In experiments on Pt1 S1 (tetragonal, P42/mmc), the density is 10.25 g/cm³ (298 K).
Q: What does r²SCAN give for Pt1 S1 (P4₂/m)?
A: The shear elastic modulus is 55.7 GPa, the E-modulus is 150 GPa, the Poisson's coefficient ν is 0.34, the ρ is 11 g cm⁻³, the B is 159 GPa and the universal anisotropy index A^U is 0.41.